* CuAlTeS (Cc), Ni on Cu's site: r²SCAN with HSE06 band edges zero phonon line (hole capture at charge -1) 1.72 eV, relaxation energy (hole capture at charge -1) 0.20 eV, mean phonon energy (hole capture at charge -1) 28 meV, lower bound on the Huang Rhys factor (hole capture at charge -1) 7.3, classical barrier to nonradiative capture (hole capture at charge -1) 2.80 eV, emission peak if radiative (hole capture at charge -1) 1.52 eV
* thallium tantalum sulfide TlTaS3 (Pnma, orthorhombic), sulfur-on-thallium antisite defect: r²SCAN with HSE06 band edges (remark: further charges may be stable) zero phonon line (electron capture at charge +2) 0.67 eV, relaxation energy (electron capture at charge +2) 0.35 eV, mean phonon energy (electron capture at charge +2) 31 meV, lower bound on the Huang Rhys factor (electron capture at charge +2) 11.4, classical barrier to nonradiative capture (electron capture at charge +2) 0.07 eV